Calculated properties

[r2SCAN meta-GGA] Mg4Sc2C in R-3m: mass density = 2.24 g/cm³, decomposition energy ΔEd (compound minus competing phases) = 13 meV atom⁻¹, cohesive energy = 3.46 eV atom⁻¹, DOS at the Fermi level = 0.50 per eV per atom
[r2SCAN meta-GGA] chalcopyrite AgGaSe2 in I-42d: mass density = 5.60 g/cm³, decomposition energy ΔEd (compound minus competing phases) = -39 meV atom⁻¹, cohesive energy = 3.23 eV atom⁻¹; vs experiment: density = 5.84 g/cm³ (chalcopyrite, X-ray), cohesive energy = 3.651 eV per atom (mass spectrometry)
[r2SCAN meta-GGA] Ti3GeO8 in Cmmm: mass density = 4.70 g/cm³, decomposition energy ΔEd (compound minus competing phases) = 32 meV atom⁻¹, cohesive energy = 6.31 eV atom⁻¹
[r2SCAN meta-GGA] Pt3Y4Si in Pm: mass density = 9.02 g/cm³, decomposition energy ΔEd (compound minus competing phases) = 25 meV atom⁻¹, cohesive energy = 5.99 eV atom⁻¹, DOS at the Fermi level = 0.56 per eV per atom
[r2SCAN meta-GGA] L12 Ir3Ti in Pm-3m: mass density = 18.16 g/cm³, decomposition energy ΔEd (compound minus competing phases) = -106 meV atom⁻¹, cohesive energy = 7.30 eV atom⁻¹, DOS at the Fermi level = 0.67 per eV per atom
[r2SCAN meta-GGA] CaBi7Zr6O24H in P1, spin-restricted: mass density = 7.24 g/cm³, cohesive energy = 5.63 eV atom⁻¹
[r2SCAN meta-GGA] Ru36O in P-3m1, spin-restricted: mass density = 12.26 g/cm³, cohesive energy = 6.16 eV atom⁻¹, DOS at the Fermi level = 0.777 per eV per atom
[r2SCAN meta-GGA] Sn3Sr9N2 in P-3m1: mass density = 4.45 g/cm³, decomposition energy ΔEd (compound minus competing phases) = -21 meV atom⁻¹, cohesive energy = 3.33 eV atom⁻¹, DOS at the Fermi level = 0.49 per eV per atom
[r2SCAN meta-GGA] RuSm2 in Pnma: mass density = 8.89 g/cm³, decomposition energy ΔEd (compound minus competing phases) = 35 meV atom⁻¹, DOS at the Fermi level = 0.64 per eV per atom
[r2SCAN+rVV10] bismuth copper oxyselenide in P4/nmm: mass density = 8.93 g/cm³, decomposition energy ΔEd (compound minus competing phases) = -11 meV atom⁻¹, cohesive energy = 3.80 eV atom⁻¹; vs experiment: density = 8.9 g/cm³ (298 K, theoretical density from unit cell)
[r2SCAN+U] Nb18Ti5FeO36 in P3: mass density = 5.37 g/cm³, decomposition energy ΔEd (compound minus competing phases) = 36 meV atom⁻¹, DOS at the Fermi level = 0.12 per eV per atom
[r2SCAN+rVV10] RhSbTe in P213: mass density = 8.81 g/cm³, decomposition energy ΔEd (compound minus competing phases) = -66 meV atom⁻¹, cohesive energy = 4.24 eV atom⁻¹; vs experiment: RhSbTe (pyrite type): density = 8.96 g/cm³ (298 K, X-ray density)